r²SCAN, for the best-conducting or the mean polarisation predicts that alpha-Sr2VO4 has a lowest plasmon excitation energy (polarization-averaged or polarized along the best-conducting direction) of 1.22 eV. HSE predicts that monoclinic Ca2InTaO6 [P21/c] has a calculated band gap Eg of 5.7 eV. r²SCAN predicts that Sr2ScNbO6 [P21/c] has a mean atomic volume of 13 Å³ per atom. HSEsol predicts that brownmillerite Sr2In2O5 has a net magnetization of 0.0 μ_B/atom. r²SCAN predicts that BaPbTeO6 [P312] has a highest principal lattice thermal conductivity (LTC) at room temperature from an r2SCAN phonon BTE calculation of 4.41 W/m-K. phonons alone in PBEsol, with the spins held in order, at 300 K gives full-Heusler Rh2MnGe a phonon-limited electron MFP at room temperature of 7.9 nm and a ρph(300 K) of 23.58 μΩ·cm. r²SCAN gives the (110) surface of Ag2MnSiSe4 [Pc] a specific surface energy of 0.2 J/m2. r²SCAN, from the optical spectrum gives Ta3SiC [Cmcm] an intraband plasma energy ħω_p of 3.93 eV. r²SCAN predicts that orthorhombic YFeCo [Imma] has a maximum on-site magnetic moment of 2.71 μ_B, a μ_0M_s of 0.75 T, a magnitude of the spin polarisation of the Fermi-level density of states of 39 % and a FM stabilisation energy against the most favourable competing order of 112 meV per magnetic atom. r²SCAN+rVV10 gives tetragonal ordered Cd0.2Zn0.8Te [I-4m2] a phononic thermal conductivity κph parallel to the crystallographic a axis at room temperature from the BTE at the r2SCAN level of 7.39 W/m-K, a lattice thermal conductivity along the b axis at room temperature (BTE, r2SCAN) of 7.39 W/m-K, a lattice thermal conductivity along the c axis at room temperature (BTE, r2SCAN) of 4.61 W/m-K, a phonon mean free path at which the normalized cumulative κL reaches 0.5 (BTE with r2SCAN, T = 300 K) of 107.2 nm, a directionally averaged lattice thermal conductivity κl at room temperature for a monoisotopic composition (Peierls–Boltzmann equation, r2SCAN) of 6.61 W/m-K and a Γ_4ph/Γ_total of heat-carrying phonons at room temperature (r2SCAN, BTE) of 23.4 %. r²SCAN gives C [Fd-3m] a me* of 0.39 m_e. Experimentally, C (Fd-3m) has an electron mass of 0.386 m_e (diamond, single crystal, conductivity, time-resolved cyclotron resonance). r²SCAN predicts that Mg3CdO4 [Cm] has a mean atomic volume of 13 Å³ per atom.